| compound | case | method | remark | log10 r (r in s⁻¹ per free site) from the gas phase at 1 Torr, 25 °C | log10 r (r in s⁻¹ per free site) from the gas phase at 1 Torr, 250 °C | log10 r (r in s⁻¹ per free site) from the gas phase at 1 Torr, 600 °C | log10 of the rate constant (s⁻¹) from the adsorbed state at 25 °C |
|---|---|---|---|---|---|---|---|
| Si(111), with one Cl on each top Si atom | etch step (*Si)3SiCl + HF(g) → (*Si)2SiClF + *SiH (HF breaking the Si-Si back bond), 1.15 nm² cell | transition-state theory on HSE06-D3(BJ)//r²SCAN+rVV10 | r2SCAN+rVV10 missed its lab check on barriers; a higher saddle may lie on the way; other bonds change too | -36.0 | -19.4 | -10.5 | -29.6 |